1. MoS8W3 (space group No. 187), neutral vacancy on the tungsten sublattice (V_W) (site 2 of 2), supercell size: 36 atoms: rVV10 average outward movement of the atoms coordinating the defect site -0.001 Å, largest displacement magnitude among host-lattice atoms 0.334 Å
2. hexagonal Na3Sb (0001) surface (space group No. 194), 18.9 Å thick film: HSE06 ionisation energy 3.18 eV [experiment: Na3Sb (P63/mmc): ionisation energy = 3.1 eV (film, photoelectric threshold energy, photoemission threshold)]
3. In2SSe (space group No. 186), cadmium-on-indium substitution (Cd_In) (next to 1 In and 3 Se), sublattice concentration 1/16: PBE+D3(BJ) (remark: doubtful) net μ_spin per cell 0.216 μ_B, maximum atom-resolved spin moment 0.014 μ_B
4. Au2O3 (010) surface (space group No. 43), 12.8 Å thick film: HSE06@PBE calculated minimum direct energy gap 1.351 eV
5. NbW3S4Se4 (space group P3m1): PBE (remark: doubtful: it includes the strain energy of another functional's geometry) enthalpy of formation -0.71 eV per atom
6. HfO2 (space group P42/nmc), (100) surface, 3.6 Å film: PBE ionisation energy 6.14 eV
7. InS (space group No. 160): PBE+D3(BJ) a-axis length 3.885 Å, c-axis length 24.09 Å, crystallographic density Dx 4.649 g/cm³, mean distance to the closest neighbouring atom 2.535 Å, average spacing between neighboring layers 8.028 Å [experiment: InS (Pnnm): density = 5.18 g/cm³]
8. GePd4Pt2Si2 (space group No. 38), iron-on-platinum substitution (Fe_Pt) (4-fold site), sublattice concentration 1/8: PBE density of electronic states g(E) within roughly 0.4 eV on either side of the Fermi level 0.290 states/eV per atom, spin polarization near the Fermi level -20.81 %, net μ_spin per cell 2.046 μ_B, maximum atom-resolved spin moment 1.911 μ_B
9. AuLi2Mg3 (10-10) surface (space group No. 164), 16.1 Å thick film: PBE (remark: doubtful: it includes the strain energy of another functional's geometry) E_surf 0.97 J/m²
10. brizziite (NaO3Sb), (11-20) facet, 8.0 Å thick film: HSE06 ionisation energy 8.11 eV
11. Ge3S2SeSn3Te3 (010) surface (space group No. 8), 18.6 Å thick film: PET-OMAD-S (machine-learned potential) E_surf 0.36 J/m²
12. GeO4Si (010) surface (space group No. 65), 6.1 Å thick film: HSE06@PBE ionisation energy 9.33 eV
13. BiSbSe3 (space group R3m), sheet, 1 layer: MS2 (remark: doubtful) ionisation energy 5.73 eV
14. Na2BrF (space group P4/mmm): PET-MAD-S 1.6 (machine-learned potential) enthalpy of formation -2.21 eV per atom
15. CdGe2O6Zn (space group No. 146), neutral vacancy on the germanium sublattice (V_Ge) (site 2 of 2), supercell size: 40 atoms: SCAN net μ_spin per cell 4 μ_B, maximum atom-resolved spin moment 0.377 μ_B
16. SiC2 (space group P-3m1), (10-11) surface, 11.9 Å film: PBE (remark: doubtful: it includes the strain energy of another functional's geometry) E_surf 2.22 J/m²
17. Ge2O8SiSn (space group No. 35), neutral vacancy on the oxygen sublattice (V_O) (next to 2 Ge and 1 Sn), 24-atom cell, μi = μi(pure element): LDA (remark: doubtful: it includes the strain energy of another functional's geometry) formation energy 4.47 eV
18. BiBr2S2Sb (space group No. 31): PET-OMat-S+D3(BJ) (machine-learned potential) compression modulus 25 GPa
19. O8Ti2VW (space group No. 35): PBE a-axis length 6.580 Å, lattice constant b 6.673 Å, c-axis length 5.901 Å
20. BaGe5 (110) surface (space group No. 74), 8.4 Å thick film: WC density of electronic states g(E) within roughly 0.2 eV on either side of the Fermi level 0.333 states/eV per atom
21. HfSSe3Sn (space group No. 156), neutral vacancy on the sulfur sublattice (V_S), supercell size: 24 atoms: LDA (remark: doubtful: the moment doesn't fit the electron count, so bands are partly filled on this k-mesh) net μ_spin per cell 1.444 μ_B, maximum atom-resolved spin moment 0.321 μ_B
22. GaNi2Zn (110) surface (space group No. 123), 6.1 Å thick film: PBE density of electronic states g(E) within roughly 0.2 eV on either side of the Fermi level 0.513 states/eV per atom
23. AlB2-type B2Ti (11-20) surface, 10.6 Å thick film: PBE vacuum work function 4.69 eV [experiment: B2Ti (P6/mmm): work function = 4.1 eV (298 K)]
24. I4PbSn (space group No. 10): PBE+D3(BJ) a-axis length 6.964 Å, lattice constant b 4.509 Å, c-axis length 7.812 Å, crystallographic density Dx 5.642 g/cm³, mean distance to the closest neighbouring atom 3.197 Å, lattice angle β of the conventional cell 90.00 deg
25. trigonal Te (0001) surface, 11.9 Å thick film: MS2 (remark: doubtful: it includes the strain energy of another functional's geometry) E_surf 0.43 J/m²
26. CSi (space group No. 40): AM05 calculated energy band gap 0.00 eV [experiment: CSi (6H, P63mc): band gap = 3.0 eV (300 K)]
27. InTe (space group No. 160), sheet, 1-layer slab: PBEsol+D3(BJ) cleaving energy 0.55 J/m²
28. CdO2Pb (space group No. 99), sheet, 4 layers thick: PBE0@PBE calculated energy band gap 2.78 eV
29. AlCoCuTi (110) surface (space group No. 99), 9.9 Å thick film: PBEsol E_surf 1.88 J/m²
30. BaO2Sr, (11-20) film, ~8 Å thick ({110} of the parent cubic lattice): PBE a-axis length 6.585 Å, lattice constant b 6.613 Å, mean distance to the closest neighbouring atom 2.404 Å, vertical height h between the lowest and highest atoms 5.881 Å
31. AgLi3 (space group No. 221): PET-MAD-S 1.6 (machine-learned potential) enthalpy of formation -0.10 eV per atom
32. C5Ta4 (001) surface (space group No. 87), 4.4 Å thick film: PBE calculated energy band gap 0.00 eV